[GGA-PBEsol] Lu2PBi (space group R-3m): unit cell dimension a = 4.010 Å, c lattice constant = 20.77 Å, calculated density = 10.16 g/cm^3, mean nearest-neighbour distance = 2.823 Å, mean interatomic distance between lutetium and its 6 nearest neighbouring atoms = 2.898 Å
[GGA-PBE] CeYCu4Si2Ge2 (space group P4mm), 1 + 1 superlattice: V/N = 17 Å^3/atom
[HSE06@PBE] Sb2Se2Te, 2D sheet, two monolayers in the same orientation, selenium above selenium: calculated minimum direct band gap = 0.627 eV
[GGA-PBE] Ba3SrSb2 (space group Immm): calculated energy band gap = 0.0 eV
[PBE+SOC] ZnTiCSe (space group Pmm2): average DOS within approximately ±0.4 eV of the Fermi level = 0.181 states/eV per atom
[GGA-PBEsol] ordered GaSb0.5As0.5 (space group P-4m2), superlattice period 3 + 3 (remark: doubtful): shear modulus (VRH average) = 30.93 GPa, E_VRH = 78.43 GPa, ν_VRH = 0.268, empirically predicted hardness H_V = 4.671 GPa, v_L (polycrystal) = 4.224 km/s, aggregate shear-wave velocity V_S = 2.379 km/s
[GGA-PBE] TcNi (space group P4/mmm), 3 + 3 superlattice: V/N = 13 Å^3/atom
[GGA-PBEsol] Hf4Pt2AlGa (space group Pmmm), 1 + 1 superlattice: E_form = -0.7 eV atom⁻¹
[PBE+rVV10L] InGaSSe, sheet (remark: doubtful: it includes the strain energy of another functional's geometry): E_form = -0.5 eV atom⁻¹
[GGA-PBEsol] Sc4AlGaN6 (space group P4/nmm), superlattice period 2 + 2: V/N = 11 Å^3/atom
[GGA-PBEsol] Zn2PI (space group R3m): E_form = -0.3 eV atom⁻¹
[GGA-PBEsol] trimagnesium diarsenide (space group Pn-3m): E_form = -0.4 eV atom⁻¹ [expt.: Mg3As2 (phase not stated): formation enthalpy -371.5 kJ/mol (298 K)]